RbCdSb [P4/nmm] by r²SCAN+rVV10 → magnetic moment 0.0 Bohr magnetons per atom
Cs2Zn2BeSe4 [Ibam] by r²SCAN+rVV10 → magnetic moment 0.0 Bohr magnetons per atom
LiTlCoS2 [Cccm] by r²SCAN → magnetic moment 0.0 Bohr magnetons per atom
Chevrel phase HoMo6S8 by GGA-PBE (remark: 4f moments left out) → magnetic moment 0.0 Bohr magnetons per atom
Tm3Co4Ni3B2 [#160] by GGA-PBE (remark: 4f moments left out) → magnetic moment 0.1 Bohr magnetons per atom
Bi4CuCoO8 [P-1] by r²SCAN+U (remark: the magnetic order is undecided) → magnetic moment 0.0 Bohr magnetons per atom
BaAgH3 [#221] by HSE → magnetic moment 0.0 Bohr magnetons per atom
BaSn2Cl6 [#12] by optB86b-vdW → magnetic moment 0.0 Bohr magnetons per atom
Cs2NaAgCl6 [I4/mmm] by HSEsol → magnetic moment 0.0 Bohr magnetons per atom
ScNbPt2Sn2 [#122] by GGA-PBE → magnetic moment 0.0 Bohr magnetons per atom
CsLiCdTe2 [#131] by r²SCAN → magnetic moment 0.0 Bohr magnetons per atom
MnCl3 [#70] by GGA-PBE → magnetic moment 0.0 Bohr magnetons per atom
AgBiSn2Se4 [#65] by r²SCAN+rVV10 → magnetic moment 0.0 Bohr magnetons per atom
Na4Ba3V4O15 [#166] by r²SCAN+U → magnetic moment 0.0 Bohr magnetons per atom
Ni2CdB [#12] by r²SCAN → magnetic moment 0.0 Bohr magnetons per atom
BaSrVO4 [#63] by r²SCAN+U → magnetic moment 0.0 Bohr magnetons per atom
V3Cr2C4 [#63] by GGA-PBE → magnetic moment 0.0 Bohr magnetons per atom
Ta3Fe5B2 [P4/mbm] by r²SCAN (remark: the magnetic order is undecided) → magnetic moment 0.0 Bohr magnetons per atom
CsPbCl3 [#15] by r²SCAN+rVV10 → magnetic moment 0.0 Bohr magnetons per atom
Li2RuOsO6 [R3] by r²SCAN → magnetic moment 0.0 Bohr magnetons per atom
TlMo4O6 [#127] by r²SCAN → magnetic moment 0.0 Bohr magnetons per atom
Li2SiAs2 [#9] by r²SCAN → magnetic moment 0.0 Bohr magnetons per atom
KAg4F4 [#65] by r²SCAN → magnetic moment 0.0 Bohr magnetons per atom
Sc2VWC4 [#187] by r²SCAN → magnetic moment 0.0 Bohr magnetons per atom
stannite Cu2CoGeS4 by GGA-PBE → magnetic moment 0.0 Bohr magnetons per atom
SiCl4 [#14] by r²SCAN+D4 → magnetic moment 0.0 Bohr magnetons per atom
Pd3Tl2Se2 [#166] by r²SCAN → magnetic moment 0.0 Bohr magnetons per atom
Li4BaTe3 [P4/mmm] by GGA-PBEsol → magnetic moment 0.0 Bohr magnetons per atom
GdRh2GeSi [#107] by r²SCAN → magnetic moment 0.0 Bohr magnetons per atom
layered perovskite Rb2La2Ti3O10 by r²SCAN+rVV10 → magnetic moment 0.0 Bohr magnetons per atom
Li3Sc3Ni2Ge3 [#156] by GGA-PBE → magnetic moment 0.0 Bohr magnetons per atom
Li2CaCr2F8 [#89] by r²SCAN+U → magnetic moment 0.0 Bohr magnetons per atom